DFT results

Formula  Space group  System  Method  Remark  Result
wurtzite GaN  -  As_N defect, charge +1, spin 1/2, about C1 symmetry, nucleus: As with 4 Ga at 2.28 to 2.36 Å, part of the defect and with the most spin  r2SCAN on HSE06 geometries  the isotropic part lacks core polarization; in a test radical the isotropic part was over 25% off the all-electron value  isotropic ⁷⁵As hyperfine coupling a -3.67 MHz; axial ⁷⁵As hyperfine coupling b (A∥ = a + 2b) 138 MHz
H-terminated Ge(100)-(2×1) with one H per dimer atom  -  reaction Ge-H* + BCl3 → Ge-BCl2* + HCl (ligand exchange on a hydrogen-ended surface), cell cross-section 1.28 nm² parallel to the surface  r2SCAN+rVV10  -  length of the new B-Ge bond in the product 2.04 Å
Ru (0001), bare  -  bis(ethylcyclopentadienyl)ruthenium adsorbed on a full inhibitor layer of 2,2,6,6-tetramethyl-3,5-heptanedione (enol) (bound by Hthd → C11H19O2* + ½ H2; 1.9 per nm²), less one molecule per cell,, cell footprint 1.57 nm²  transition-state theory on rev-vdW-DF2//r2SCAN+rVV10  not checked against measurements; the inhibitors move aside, over an unknown barrier; with estimated vibrations  Arrhenius activation energy of molecular desorption (250 °C) 1.24 eV; log10 of the rate constant of molecular desorption in s⁻¹ (150 °C) 3.7; log10 of the rate constant of molecular desorption in s⁻¹ (250 °C) 6.5; log10 of the rate constant of molecular desorption in s⁻¹ (350 °C) 8.4
InGaZnO4 (amorphous)  -  H atom (no metal; nearest O at 1.99 and 2.55 Å; H at 0.774 Å) at an O vacancy holding two H (charge +1; as H2; the missing O was bonded to 2 In and 1 Ga; nearest metals In at 2.1 Å, Ga at 2.3 Å, In at 3.0 Å, Ga at 3.7 Å and Ga at 3.8 Å)  LAK on r2SCAN geometries  not checked against measurements; a learned potential made the glass; it may ionize in a larger cell; this form is never the stable one in HSE06  isotropic ¹H hyperfine coupling 109 MHz; principal ¹H hyperfine value (smallest in size) 108 MHz; principal ¹H hyperfine value (middle in size) 108 MHz; principal ¹H hyperfine value (largest in size) 112 MHz
aqueous half-reaction [MoCl3(OH)(H2O)2] + e⁻ ⇌ [MoCl3(OH)(H2O)2]⁻  -  -  r2SCAN-D4/SMD//B3LYP-D4 with no outer waters and a literature proton hydration energy  the same calculation in ωB97M-V/SMD missed its lab check; the method's mean absolute error on like measurements is 0.26 V  standard reduction potential vs SHE -0.22 V
amorphous multicomponent oxide with In, Ga and Zn cations in a mole ratio of 5:1:6  -  Zn atom (bonded to 4 O; 2.41 Å from the defect) at an O vacancy (charge +2; the missing O was bonded to 1 In, 1 Ga and 1 Zn; nearest metals Zn at 2.4 Å, Ga at 2.7 Å, In at 2.8 Å, Zn at 3.2 Å and Zn at 3.3 Å)  DFT (r2SCAN)  not checked against measurements; a learned potential made the glass; without the cell's charged background, about 0.2 eV higher per unit of positive charge; with the core hole its sign may differ  initial-state Zn 1s binding-energy shift (relative to its element's mean in the defect-free film) -0.05 eV; initial-state Zn 1s binding-energy shift (relative to the same atom without the defect) -0.01 eV
an isolated pair of neutral I and Ba atoms  -  lowest electronic state found, relative to the separate atoms  scalar-relativistic r2SCAN  not checked against measurements  interaction energy (1.4 Å apart) 85.21 eV; interaction energy (1.5 Å apart) 61.20 eV; interaction energy (1.6 Å apart) 44.36 eV; interaction energy (1.8 Å apart) 22.15 eV; interaction energy (2 Å apart) 9.486 eV; interaction energy (2.2 Å apart) 2.700 eV
beta-Si3N4  -  -  PBEsol (partly with r2SCAN force constants) + 3- and 4-phonon and isotope scattering  not checked against measurements; this method makes the pure crystal's conductivity far too high  mean phonon scattering rate at 300 K (2 THz) 8.0 ns⁻¹; mean phonon scattering rate at 300 K (3 THz) 17 ns⁻¹; mean phonon scattering rate at 300 K (4 THz) 21 ns⁻¹; mean phonon scattering rate at 300 K (6 THz) 46 ns⁻¹; mean phonon scattering rate at 300 K (8 THz) 65 ns⁻¹; mean phonon scattering rate at 300 K (12 THz) 110 ns⁻¹
third intermediate in the aqueous cleavage of the Si-O bond of Si(OH)3-OGa(OH)2(H2O) (a cluster model of a silicate of Ga) by HF with H3O⁺  -  3 further explicit waters, etchant at 1 mol/L, its parts already together, associative path; at this point: adduct  B3LYP-D4/C-PCM  -  Si-O distance (bond to the leaving group) 1.804 Å; Si-F distance (new bond) 1.695 Å; angle between the new bond and the bond to the leaving group 175 degrees
formation of [Ni(C2H2N3)(H2O)5]⁺ from [Ni(H2O)6]²⁺ and C2H2N3⁻ with release of H2O in aqueous solution  -  ligand, in any protonation state: 1,2,3-triazole  LC-ωPBE-D3(BJ)/SMD//B3LYP-D4 with no outer waters  the same calculation in ωB97M-V/SMD missed its lab check; the method's mean absolute error on like measurements is 8.8 log units  log10 of the binding constant at 25 °C 12.3
gaseous ReO2  -  name: rhenium dioxide  ωB97M-V//ωB97X-D3(BJ)  a ground state's spin is unsure  change in the cation's energy on relaxing from the neutral's geometry -0.56 eV
InP  F-43m  interstitial Li at the In core of the Lomer edge dislocation, Burgers vector 1/2⟨110⟩, line along ⟨110⟩, glide plane (001), core structure: 5/7 ring, one defect per 16.7 Å of line  DFT (r2SCAN)  the crystal between the cell's cores is strongly sheared  distance from Li to its nearest atom (at the core, charge +1) 2.47 Å; Löwdin charge of Li (at the core, charge +1) 0.76 e; distance of its best site from the core's centre (charge +1) 5.2 Å; excess Voronoi volume of its best site in the clean core (charge +1) -3.7 %
gaseous NbOBr3  -  -  PBE0-D3(BJ)  -  dipole moment 1.16 D; HOMO energy -8.99 eV; calculated HOMO-LUMO gap 5.59 eV; zero-point energy 15.7 kJ/mol; standard entropy at 298 K 383 J/(mol K); harmonic wavenumber of the strongest infrared band 1052 cm-1
gaseous c-C4H2F6  -  name: 1,1,2,2,3,3-hexafluorocyclobutane  PBE0-D3(BJ)//ωB97X-D3(BJ)  not checked against measurements  adiabatic ionization energy (the cation is rearranged) 10.53 eV
amorphous HfO2 with 6.7 OH per 100 Å² of surface  -  H2 adsorbed on a full inhibitor layer of trimethoxy(propyl)silane (bound by Si(nPr)(OMe)3 + H* → SiC5H13O2* + CH4O; 2.5 per nm²), cell footprint 1.19 nm²  HSE06-D3(BJ)//r2SCAN+rVV10  r2SCAN+rVV10 missed its lab check on layers' densities and losses; one patch of a glass that a learned potential made; the reference surface relaxed to a lower form  molecular adsorption energy (negative if bound) -0.06 eV
a-Ga-Zn-O (cation ratio Ga:Zn = 2:1)  -  O atom (bonded to 2 Ga and 1 Zn; 3.80 Å from the defect) at an O vacancy (charge 0; the missing O was bonded to 1 Ga and 2 Zn; nearest metals Zn at 1.3 Å, Ga at 1.8 Å, Zn at 2.8 Å, Ga at 3.0 Å and Zn at 3.1 Å)  DFT (r2SCAN)  not checked against measurements; a learned potential made the glass; includes a lasting rearrangement of the glass; with the core hole its sign may differ  initial-state O 1s binding-energy shift (relative to its element's mean in the defect-free film) -0.39 eV; initial-state O 1s binding-energy shift (relative to the same atom without the defect) -0.23 eV
CH3CH2CH3(ads) → CH3CH2CH2(ads) + H(ads) on the Ir(111) surface  -  -  rev-vdW-DF2  not checked against measurements  reaction energy (each species adsorbed separately) -0.08 eV
gas-phase reaction VO(NMe2)3 → V(O)H(NMe2)2 + MeN=CH2  -  -  PBE0-D3(BJ)  -  magnitude of the transition state's imaginary frequency 152 cm-1; C-H distance in the transition state (breaking bond) 1.925 Å; V-N distance in the transition state (breaking bond) 2.449 Å; V-H distance in the transition state (forming bond) 1.664 Å
amorphous multicomponent oxide with In, Ga and Zn cations in a mole ratio of 2:2:1  -  O atom (bonded to 2 Ga and 1 Zn; 3.15 Å from the defect) at interstitial H (charge -1; as a hydroxyl; nearest metals In at 2.5 Å, Zn at 2.5 Å, In at 2.9 Å, Zn at 3.0 Å and In at 3.2 Å)  DFT (r2SCAN)  such values missed their lab check; a learned potential made the glass; metals trap two of the electrons, and in HSE06 such forms are almost never as stable as charge +1; includes a lasting rearrangement of the glass  quadrupole coupling C_Q of ¹⁷O 5.03 MHz; field-gradient asymmetry η 0.85
HCOO(ads) → HCO(ads) + O(ads) on the W(110) surface  -  -  harmonic transition-state theory on rev-vdW-DF2  this method missed its lab check on barriers; the saddle has no imaginary mode on a rigid slab; the saddle is mainly another motion than the bond's breaking  log10 of the forward rate constant in s⁻¹ (200 °C) 11.1; log10 of the forward rate constant in s⁻¹ (300 °C) 11.5; log10 of the forward rate constant in s⁻¹ (400 °C) 11.7; log10 of the backward rate constant in s⁻¹ (300 °C, per site at unit coverages) -3.9
H-covered Si(110) with one H adsorbed on each first-layer Si atom  -  recoil ejection of H from the surface, outermost H coordinated to 1 Si of the surface, kicked straight out along the normal, lateral cell area 1.25 nm², 0 K  DFT (r2SCAN)  this method missed its lab check on differences between elements' cohesive energies  frozen-atom removal energy (to take neutral H far away with every atom frozen) 3.49 eV
GaCl3 adsorbed on α-cristobalite SiO2(101) with 2.4 –OSi(CH3)3 and 2.4 –OH per nm²  -  0.61 intact molecules per nm²  r2SCAN+rVV10  distant slab atoms move, so it may depend on the cell's size; one of several forms of this termination  net Bader charge on the adsorbate -0.05 e; vacuum level shift on adsorption 0.50 eV
Mo5Si3  #140  (110) surface, outer planes as cut: Si2/Mo2/Si/Mo2 at depths of 0.0/1.0/1.1/2.1 Å, axes: 9.7 × 9.7 × 4.9 Å  rev-vdW-DF2  not checked against measurements  work function 5.0 eV
interstitially H-doped Σ5 (210)[001] symmetric tilt GB in CsCl-type NiAl  -  1.36 solute atoms/nm²  DFT (r2SCAN)  -  shortest H-Ni distance 1.61 Å; Bader charge of the H solute -0.31 e; expansion normal to the boundary, relative to the clean one 0.03 Å